Computed values

Formula, Symmetry, System, Method, Remark, Result
Mo2 Nb1 S8 Ta1, Imm2, -, PBE+D3(BJ), doubtful, density of states within about 0.4 eV of the Fermi level 0.344 states/eV per atom
Ni4SiGe3, Pm, +0.5% uniaxial strain along [100], SevenNet-0 (machine-learned potential), -, "energy relative to the unstrained cell 0.052 meV/atom; uniaxial stress, positive in tension 0.246 GPa"
alpha-ThSi2-type lanthanum disilicide, -, -, DFT (PBE), -, volume 21.7 Å³/atom
ordered Ge0.5Si2.5N4, Pm, -, GFN1-xTB (tight binding), -, mean electron mass 0.89 m_e
Cu2 Li2 Se1 Te1, P4mm, -, r2SCAN meta-GGA, -, energy of formation -0.68 eV/atom
K4 O5 V2, C2/c, -, r2SCAN meta-GGA, -, largest spin moment on one atom 1.650 μB
Al1 B3 Ga2 N6, R3, 3 GPa, rev-vdW-DF2, -, volume 10.5 Å³/atom
ordered Ge1.5Si1.5N4, C2, -, PBE+D3(BJ), doubtful, hole mass (harmonic mean over directions) 1.495 m_e
Al1 O4 Sc1 Zn1, Imma, -, r2SCAN meta-GGA, doubtful, hole mass (harmonic mean over directions) 1.157 m_e
Bi2 Na1, Fd-3m, -, PBEsol+D3(BJ), -, bulk modulus 42 GPa
Co4 P4 Ta5, I4/m, -, DFT (PBE), -, lattice constant a 9.915 Å; lattice constant c 3.511 Å
Pb2ZrTiO6 (lead zirconate titanate 50/50), P4mm, -3% [110] uniaxial strain, DFT (PBE), -, mean transverse strain 2.889 %
C1 Hf1 N1 Ta1, Pmm2, -, DFT (PBEsol), -, volume 11.5 Å³/atom
ScGaGe, P63/mmc, -, DFT (PBE), -, energy of formation -0.40 eV/atom
MoPdGe, P-62m, -, PET-OMAD-S (machine-learned potential), -, bulk modulus 208 GPa
Co1 Ni1 Pt2 Si8, R3m, -, DFT (PBE), -, density of states within about 0.4 eV of the Fermi level 0.225 states/eV per atom